Simulation summary

Sc4NiAu2Ga in R-3m / DFT (r2SCAN) / formation energy -0.71 eV per atom